Calculated properties

Q: What does PET-OMAD-S (machine-learned potential) give for La3Al (Pm-3m, no. 221)?
A: The bulk modulus B0 is 41 GPa.